First-principles data

Within PBEsol, Mg8Ag6Sn (R-3) (remark: without LO-TO splitting) is found to have a top zone-centre optical mode of 274 cm-1. Within PET-MAD-S 1.6+D3(BJ) (machine-learned potential), Mo2SSeTe2 (Cm) (remark: without LO-TO splitting) is found to have a top zone-centre optical mode of 367 cm-1. Within r2SCAN, RhNiCu2 (I-4m2) (remark: without LO-TO splitting) is found to have a top zone-centre optical mode of 262 cm-1. Within PBEsol, CdSnWO6 (P4_2nm) (remark: without LO-TO splitting) is found to have a top zone-centre optical mode of 854 cm-1.